Simulation summary

r2SCANh predicts that Mg4Hg3SnSi8P16 (I-4) has a net moment of 0.00 μB per atom.